Simulation summary

r²SCAN gives the (110) facet of fluor-topaz (Al<sub>2</sub>SiO<sub>4</sub>F<sub>2</sub>) (terminated by a half layer of O, with Al, O, O, SiF<sub>2</sub>, AlO, AlO, SiF<sub>2</sub>, O, O, Al, 2 O and Al beneath) an energy of occupied surface states above the valence band maximum of 0.66 eV, an offset of the empty surface band minimum below the bulk CBM of 0.73 eV and a directionally averaged tensile surface stress of 1.0 N/m.
Measurements on PbTe (Fm-3m) find an ionisation energy of 5 eV (photoemission threshold). r²SCAN+rVV10 predicts that B1 lead monotelluride(100) surface (PbTe-terminated, with PbTe beneath, from the bulk band edges) has an IP of 4.83 eV.
HSE predicts that lithium substituting for strontium in tausonite (strontium titanium trioxide) (remark: The perfect crystal gains by a distortion that a defect or a carrier set off in another calculation, so it is probably unstable at 0 K, and these numbers are for the undistorted form) has a (+1/-1) transition level above the valence band of 0.63 eV and a (+1/-1) transition level below the conduction band of 2.70 eV.
r²SCAN+U+rVV10 predicts that C<sub>3</sub>H<sub>9</sub>Cl<sub>3</sub>MnN<sub>2</sub>O<sub>2</sub>(100) surface in Pca2<sub>1</sub> (H-terminated, with H beneath) has a vertical relaxation of surface hydrogen (negative towards the centre of the slab) of -0.29 Å.
r²SCAN predicts that the dilute limit of As doping in Hf<sub>3</sub>Si<sub>2</sub> in P4/mbm (remark: it replaces Si) has a heat of solution ΔH<sub>sol</sub> at the solubility limit of 0.06 eV and a ΔV of 1.3 Å³ per solute atom.
r²SCAN+rVV10 gives a neutral sulfur vacancy defect in orthorhombic germanium disulphide (Wyckoff position 16b (0.09, 0.27, 0.41), in the S-rich limit) a ΔE<sub>f</sub> of 1.47 eV.
r²SCAN with HSE06 band edges gives Si on Sb's site in AgGeSbO5 in C2/c (remark: further charges may be stable) a number of unpaired electrons in the 0 charge state of 1 and a number of unpaired electrons in the -1 charge state of 0.00.
r²SCAN+rVV10 with HSE06 band edges gives As vacancy in InAsSe in Pnma (in the growth that favours it most) a defect formation energy with E<sub>F</sub> halfway between the VBM and CBM of 0.87 eV.
HSE predicts that V on U's site in UO2Cl2 in Pnma has a (+1/0) donor level above the valence band of 1.68 eV, a donor ionization energy (+1/0) of 1.75 eV, an acceptor ionization energy (0/-1) of 1.77 eV and a (0/-1) acceptor level below the conduction band of 1.66 eV.
r²SCAN+U predicts that Ni<sub>3</sub>Mo<sub>2</sub>O<sub>11</sub>Te(110) surface in C2/m (O-terminated, with Ni, O (out of MoO<sub>2</sub>), MoO (out of MoO<sub>2</sub>), O and O beneath, from the bulk band edges) has an IP of 6.70 eV.
r²SCAN with HSE06 band edges predicts that cobalt substituting for barium in Ba<sub>2</sub>Ge in Pnma (Wyckoff position 4c at (0.02, 0.25, 0.17)) (remark: further charges may be stable) has a number of unpaired electrons in the -1 charge state of 2.
r²SCAN with HSE06 band edges gives dysprosium substituting for cadmium in AlCd<sub>2</sub>AgS<sub>4</sub> in I-42m (optimal growth conditions for forming the defect) a formation energy at the VBM for charge state +1 of -0.37 eV and a formation energy at the VBM for charge state 0 of 2.06 eV.
r²SCAN with HSE06 band edges predicts that nitrogen substituting for oxygen in Te<sub>2</sub>O<sub>5</sub> (tellurium pentoxide) in P2<sub>1</sub> (Wyckoff position 2a at (0.03, 0.65, 0.1), chemical potentials set by the host's decomposition phases) has a defect formation energy with E<sub>F</sub> halfway between the VBM and CBM of 4.70 eV.
r²SCAN predicts that the (100) surface of SnGe in F-43m (ending in Ge over Sn and, on the other side, ending in Sn over Ge) has a surface energy γ̄ (mean of top and bottom surfaces) of 0.84 J m⁻² and an azimuthally averaged mean surface stress (tensile > 0) of 0.5 N/m.
DD-RSH-CAM predicts that C on O's site in θ-Al2O3 in C2/m (site 4i at 0.5 0 0.76) (remark: further charges may be stable) has a no-phonon line energy for electron trapping by the defect in charge state +1 of 4.97 eV, a relaxation energy E<sub>rel</sub> (electron capture, initial charge +1) of 1.75 eV, a ⟨ħω⟩ (e⁻ capture, initial q = +1) of 90 meV, a lower bound on the HR factor for electron capture at charge +1 of 19.5, a classical barrier height E<sub>b</sub> for radiationless electron capture at defect charge +1 of 1.48 eV and a luminescence band maximum for radiative capture of an electron by the defect with charge +1 of 3.22 eV.
r²SCAN+rVV10 predicts that a neutral Se vacancy in TlSe-type InGaSe2 in I4/mcm (Se-rich) (remark: Another defect let the crystal relax to a form that is 35 meV per atom lower, so the crystal is unstable at 0 K) has a formation energy of the unrelaxed defect of 3.13 eV.